When an inhibitor layer of 1,2,4-triazole (bound by triazole → C2H2N3* + ½ H2) on TiN (100), bare (A = 1.78 nm², θ = 0.6 molecules nm⁻²) is calculated with r2SCAN+rVV10, the mean length of the N-Ti bonds to the surface is 2.21 Å, the mean Bader charge of a molecule's largest adsorbed fragment is -0.76 e and the change in the cell's dipole moment from the uninhibited surface (positive if its positive end points outward) is -0.64 e Å.
We ran r2SCAN+rVV10 on a full inhibitor layer of aniline (bound by aniline + OH* → C6H6N* + H2O) on amorphous TiO2 with 4.1 OH per nm² (1.46 nm² cell, 2.7 molecules per nm²) (remark: one patch of a glass that a learned potential made; the full layer is unfavourable at 200 °C and 100 Pa) and found that its mean length of the N-Ti bonds to the surface is 2.01 Å, its mean Bader charge of a molecule's largest adsorbed fragment is -0.46 e and its change in the cell's dipole moment from the uninhibited surface (positive if its positive end points outward) is 0.49 e Å.